{"formula": "Cd6As3P", "sg": "R-3m", "xc": "DFT (PBEsol)", "ΔH_f [eV atom⁻¹]": 0.13}
{"formula": "RuWN₂", "sg": "P3m1", "xc": "DFT (PBEsol)", "ΔH_f [eV atom⁻¹]": 0.06}
{"formula": "B20 RuGe", "xc": "DFT (PBEsol)", "ΔH_f [eV atom⁻¹]": -0.31}
{"formula": "PdPt₆Li", "sg": "P4/mmm", "xc": "PET-OMat-S (machine-learned potential)", "ΔH_f [eV atom⁻¹]": -0.24}
{"formula": "Sn₄Cu₃Au", "sg": "Pmma", "xc": "PET-MAD-S 1.6 (machine-learned potential)", "ΔH_f [eV atom⁻¹]": 0.01}
{"formula": "lithium tantalate", "sg": "P4/mbm", "experiment": "LiTaO3 (hexagonal, R3c): formation enthalpy -2.9418 eV/atom (298 K)", "xc": "r2SCAN meta-GGA", "ΔH_f [eV atom⁻¹]": -2.85}
{"formula": "ScCdRbN₂", "sg": "P-4m2", "xc": "DFT-LDA", "ΔH_f [eV atom⁻¹]": -0.60}
{"formula": "Al₂GaYN₄", "sg": "Pm", "xc": "WC", "remark": "doubtful: it includes the strain energy of another functional's geometry", "ΔH_f [eV atom⁻¹]": -1.11}
{"formula": "Pb₃Sn₂Ge₅", "sg": "R3m", "xc": "DFT (PBEsol)", "ΔH_f [eV atom⁻¹]": 0.19}
{"formula": "TiSiC₂", "sg": "Ima2", "xc": "PET-OMAD-S (machine-learned potential)", "ΔH_f [eV atom⁻¹]": -0.06}
{"formula": "NbVK₂O₆", "sg": "Fm-3m", "xc": "r2SCAN meta-GGA", "ΔH_f [eV atom⁻¹]": -2.58}
{"formula": "YSb₃Te₆", "sg": "R3m", "xc": "DFT-LDA", "remark": "doubtful: it includes the strain energy of another functional's geometry", "ΔH_f [eV atom⁻¹]": -0.44}
{"formula": "Sn₂PdAg₅", "sg": "Pmm2", "xc": "DFT-LDA", "ΔH_f [eV atom⁻¹]": -0.13}
{"formula": "ScNaPBr", "sg": "R3m", "xc": "MACE-MPA-0 (machine-learned potential)", "ΔH_f [eV atom⁻¹]": -1.31}
{"formula": "Al₂CS", "sg": "R3m", "xc": "DFT (PBE)", "ΔH_f [eV atom⁻¹]": -0.48}
{"formula": "ordered Hf₀.₂Zr₀.₈O₂", "sg": "R-3m", "xc": "DFT (PBEsol)", "remark": "doubtful: it includes the strain energy of another functional's geometry", "ΔH_f [eV atom⁻¹]": -3.53}